Formula & Space group & System & Method & Remark & Result \\
\hline
Mn$_2$IrCo$_2$PtGa$_2$ & P$\bar{4}$m2 & - & PBEsol+DMFT & - & largest long-lived d-shell local moment in the paramagnetic state 3.655 Bohr magnetons; maximum equal-time d-shell moment 3.801 Bohr magnetons \\
Y2FeC2 & C2/m & neutral C vacancy (next to 1 Fe), 30-atom cell & PBEsol+DMFT & - & largest long-lived d-shell local moment in the paramagnetic state 0.966 Bohr magnetons; maximum equal-time d-shell moment 2.002 Bohr magnetons \\
Sr$_2$NiCuP$_2$(11$\bar{2}$0) surface & P$\bar{6}$m2 & 7.9 Å thick film & PBEsol+DMFT & - & largest long-lived d-shell local moment in the paramagnetic state 0.317 Bohr magnetons; maximum equal-time d-shell moment 0.984 Bohr magnetons; quasiparticle mass enhancement 1.581 \\
orthorhombic ErCrO$_3$ & - & - & PBEsol+DMFT & - & largest long-lived d-shell local moment in the paramagnetic state 2.868 Bohr magnetons; maximum equal-time d-shell moment 3.020 Bohr magnetons \\
TaRu3Al2 & P4/mmm & (110) surface, 4.3 Å film & PBEsol+DMFT & - & largest long-lived d-shell local moment in the paramagnetic state 0.463 Bohr magnetons; maximum equal-time d-shell moment 1.549 Bohr magnetons; quasiparticle mass enhancement 1.284 \\
ZrTiSn & I4/mmm & (100) surface, 7.9 Å film & PBEsol+DMFT & - & largest long-lived d-shell local moment in the paramagnetic state 0.954 Bohr magnetons; maximum equal-time d-shell moment 1.870 Bohr magnetons; quasiparticle mass enhancement 1.441 \\
C49 TiSi$_2$(110) surface & Cmcm & 6.8 Å thick film & PBEsol+DMFT & - & largest long-lived d-shell local moment in the paramagnetic state 0.251 Bohr magnetons; maximum equal-time d-shell moment 1.669 Bohr magnetons; quasiparticle mass enhancement 1.172 \\
rock salt CrN & - & Cr-site Hf (HfCr), 6.25% Hf-doped & PBEsol+DMFT & not the ground state & largest long-lived d-shell local moment in the paramagnetic state 2.679 Bohr magnetons; maximum equal-time d-shell moment 2.936 Bohr magnetons \\
BaRuTeO$_6$ & P312 & - & PBEsol+DMFT & - & largest long-lived d-shell local moment in the paramagnetic state 1.713 Bohr magnetons; maximum equal-time d-shell moment 2.069 Bohr magnetons \\
chalcopyrite AgInTe$_2$ & - & Ag-site Mn (MnAg), site fraction 1/8 & PBEsol+DMFT & - & largest long-lived d-shell local moment in the paramagnetic state 4.789 Bohr magnetons; maximum equal-time d-shell moment 4.813 Bohr magnetons \\
NbFe2Pd & P4/mmm & - & PBEsol+DMFT & - & largest long-lived d-shell local moment in the paramagnetic state 1.226 Bohr magnetons; maximum equal-time d-shell moment 2.116 Bohr magnetons \\
MoO$_2$Cl$_2$ & Cc & neutral Mo self-interstitial (Mo$_{i}$), cell size N$_{atoms}$ = 30 & PBEsol+DMFT & - & largest long-lived d-shell local moment in the paramagnetic state 2.788 Bohr magnetons; maximum equal-time d-shell moment 2.998 Bohr magnetons \\
MnB(001) surface & Cmcm & 4.4 Å thick film & PBEsol+DMFT & - & largest long-lived d-shell local moment in the paramagnetic state 2.853 Bohr magnetons; maximum equal-time d-shell moment 3.176 Bohr magnetons \\
NiMn2Te4 & I41/amd & Al substituting for Ni, 1 in 4 & PBEsol+DMFT & - & largest long-lived d-shell local moment in the paramagnetic state 3.225 Bohr magnetons; maximum equal-time d-shell moment 3.438 Bohr magnetons \\
FeCo$_3$Ni$_8$(10$\bar{1}$0) surface & P$\bar{3}$1m & 3.7 Å thick film & PBEsol+DMFT & - & largest long-lived d-shell local moment in the paramagnetic state 2.580 Bohr magnetons; maximum equal-time d-shell moment 2.756 Bohr magnetons \\
RuY₂F₂ & I4/mmm & - & PBEsol+DMFT & - & largest long-lived d-shell local moment in the paramagnetic state 0.057 Bohr magnetons; maximum equal-time d-shell moment 1.388 Bohr magnetons; quasiparticle mass enhancement 1.030 \\
Mn$_4$PdPtNi$_6$ & C2/m & - & PBEsol+DMFT & - & largest long-lived d-shell local moment in the paramagnetic state 3.665 Bohr magnetons; maximum equal-time d-shell moment 3.801 Bohr magnetons \\
Cr$_4$SnSe$_8$ & R$\bar{3}$m & neutral Cr vacancy (VCr) (site 1 of 2), cell size N$_{atoms}$ = 26 & PBEsol+DMFT & - & largest long-lived d-shell local moment in the paramagnetic state 3.147 Bohr magnetons; maximum equal-time d-shell moment 3.392 Bohr magnetons \\
TiTaO$_4$(010) surface & P2/c & 16.9 Å thick film & PBEsol+DMFT & - & largest long-lived d-shell local moment in the paramagnetic state 0.936 Bohr magnetons; maximum equal-time d-shell moment 1.329 Bohr magnetons \\
HfVF$_6$ & Fm$\bar{3}$m & vanadium-site Ti (Ti$_{V}$), site fraction 1/4 & PBEsol+DMFT & - & largest long-lived d-shell local moment in the paramagnetic state 2.958 Bohr magnetons; maximum equal-time d-shell moment 2.985 Bohr magnetons \\
MnIn$_2$SnO$_6$ & R$\bar{3}$ & neutral Sn on the In site (SnIn), cell size N$_{atoms}$ = 30 & PBEsol+DMFT & not the ground state & largest long-lived d-shell local moment in the paramagnetic state 4.841 Bohr magnetons; maximum equal-time d-shell moment 4.857 Bohr magnetons \\
Ta$_2$Mn$_3$Ge & R$\bar{3}$m & Ta-site Mo (MoTa), site fraction 1/8 & PBEsol+DMFT & - & largest long-lived d-shell local moment in the paramagnetic state 1.236 Bohr magnetons; maximum equal-time d-shell moment 2.307 Bohr magnetons \\
Ti3Co2Li3 & P-62m & - & PBEsol+DMFT & - & largest long-lived d-shell local moment in the paramagnetic state 0.187 Bohr magnetons; maximum equal-time d-shell moment 1.676 Bohr magnetons; quasiparticle mass enhancement 1.237 \\
Cr$_2$WMoN$_4$ & P3m1 & - & PBEsol+DMFT & - & largest long-lived d-shell local moment in the paramagnetic state 0.856 Bohr magnetons; maximum equal-time d-shell moment 2.045 Bohr magnetons \\
Sc$_2$Co$_3$RhSn$_2$ & Fmmm & - & PBEsol+DMFT & - & largest long-lived d-shell local moment in the paramagnetic state 0.394 Bohr magnetons; maximum equal-time d-shell moment 1.426 Bohr magnetons \\
Co$_3$Si & Pm$\bar{3}$m & neutral Si vacancy (VSi), cell size N$_{atoms}$ = 32 & PBEsol+DMFT & - & largest long-lived d-shell local moment in the paramagnetic state 0.684 Bohr magnetons; maximum equal-time d-shell moment 1.558 Bohr magnetons \\
Ba$_3$HfFe$_2$O$_9$ & P$\bar{3}$m1 & neutral O vacancy (VO) (next to 2 Fe), cell size N$_{atoms}$ = 30 & PBEsol+DMFT & - & largest long-lived d-shell local moment in the paramagnetic state 4.415 Bohr magnetons; maximum equal-time d-shell moment 4.481 Bohr magnetons \\
ReMoB$_4$ & Cm & - & PBEsol+DMFT & - & largest long-lived d-shell local moment in the paramagnetic state 0.041 Bohr magnetons; maximum equal-time d-shell moment 1.717 Bohr magnetons; quasiparticle mass enhancement 1.031 \\
TaW2Mo & F-43m & neutral Mo vacancy, 32-atom cell & PBEsol+DMFT & - & largest long-lived d-shell local moment in the paramagnetic state 0.076 Bohr magnetons; maximum equal-time d-shell moment 1.725 Bohr magnetons \\
NiZrF$_6$ & R$\bar{3}$ & neutral Ni vacancy (VNi), cell size N$_{atoms}$ = 32 & PBEsol+DMFT & - & largest long-lived d-shell local moment in the paramagnetic state 1.868 Bohr magnetons; maximum equal-time d-shell moment 1.902 Bohr magnetons \\
La2CoCuC & P4/mmm & Pt substituting for Cu, 1 in 6 & PBEsol+DMFT & - & largest long-lived d-shell local moment in the paramagnetic state 0.236 Bohr magnetons; maximum equal-time d-shell moment 1.501 Bohr magnetons \\
FeIr$_3$Zn$_2$(010) surface & Cmmm & 6.3 Å thick film & PBEsol+DMFT & - & largest long-lived d-shell local moment in the paramagnetic state 2.584 Bohr magnetons; maximum equal-time d-shell moment 2.810 Bohr magnetons \\